a-InGaZnO (In:Ga:Zn = 10:1:1), O atom (neighbours In at 2.00 Å (which has 5 O), In at 2.09 Å (5 O), In at 2.12 Å (6 O)), quenched, defect-free, sample ID 7, 1 eV broadening applied, energy calibrant: measured ZnO peak by r2SCAN with half a core hole (remark: not checked against measurements; a learned potential made the glass) -> oxygen K-edge photoabsorption cross section at peak 1 of 4 1.14 Mb, σ_peak (O K-edge, 2nd of 4 peaks) 0.76 Mb, O K-edge absorption cross section at the 3rd of 4 peaks 0.63 Mb, peak absorption cross section σ_peak at the oxygen K edge (4th peak out of 4) 0.57 Mb
C2 adsorbed on Si/Ti-terminated Ti5Si3(0001) by RPBE//rev-vdW-DF2 (remark: the same calculation in rev-vdW-DF2 missed its lab check; the program warned about an electronic state; an adsorbed atom has sunk below the surface) -> formation energy relative to CH4(g) and H2(g) 1.88 eV
SF6 adsorbed on aminated monoclinic HfO2(001), with 3.8 bridging NH2 and 3.8 bridging OH per nm², coverage 0.95 per nm², intact by r2SCAN+rVV10 (remark: the surface is metastable, as it has a lower form) -> surface distortion energy 0.00 eV, energy cost of distorting the adsorbate from its free geometry to its adsorbed geometry 0.00 eV, interaction term of the adsorption energy, with adsorbate and surface in their deformed geometries -0.36 eV, dispersion component of the adsorption energy from the nonlocal correlation functional -0.27 eV
hexagonal lanthanum(III) oxide, Sb_La, charge -1, spin 1/2, about Cs symmetry, nucleus: Sb with 3 O at 2.04 to 2.17 Å, part of the defect and with the most spin by HSE06 (remark: this charge is never the stable one; the isotropic part lacks core polarization) -> ¹²¹Sb HFC tensor principal value closest to zero -168 MHz, ¹²¹Sb HFC tensor principal value (intermediate in magnitude) -170 MHz, ¹²¹Sb HFC tensor principal component (largest in magnitude) 1028 MHz
SnS-structured monolayer SnTe, at +2% strain along the zigzag axis with the other axis held, uniform polarization reversal at fixed lattice by RPA@PBEsol on r2SCAN+rVV10 geometries (remark: not checked against measurements; rough at this method's coarser settings; not at this method's own saddle) -> energy barrier for polarization reversal 7.17 meV per 4-atom cell
non-crystalline In-Ga oxide of metal composition In:Ga = 3:1, O atom (bonded to 1 In and 2 Ga at 1.85 to 2.14 Å), undefected host, quenched structure no. 7 by HSE06 on r2SCAN geometries (remark: such values missed their lab check; a learned potential made the glass) -> electric quadrupole coupling constant C_Q of the O-17 nucleus 5.44 MHz
TiN/ZnO/TiN stack in short circuit ((0001)-oriented wurtzite film, Ti-terminated (111) electrodes), 8-cation-layer monodomain film, rock-salt TiN electrodes strained to match it by r2SCAN+rVV10 (remark: not checked against measurements; an interface reacted; sensitive to the k-mesh; carriers spilled into the film in r2SCAN+rVV10, so barriers and fields reflect a pinned band edge, not the interface) -> D (mid-film) 87.7 μC cm⁻²
4H-SiC (space group P63mc), B on Si's site next to Mg on Si's site, 4H polytype, charge -2, C1 symmetry by PBEsol at r2SCAN's lattice -> shortest B–C bond length at the defect 1.656 angstrom